formula & symmetry & system & theory & distance from the Rh atom to its nearest neighbour, P (charge +2) [Å] & displacement of the Rh atom from the lattice site (charge +2) [Å] & distance from the Rh atom to its nearest neighbour, P (charge +1) [Å] & displacement of the Rh atom from the lattice site (charge +1) [Å] \\
\hline
AlInP2 & P-4m2 & Rh_In center & DFT-r2SCAN & 2.29 & 0.02 & 2.32 & 0.01 \\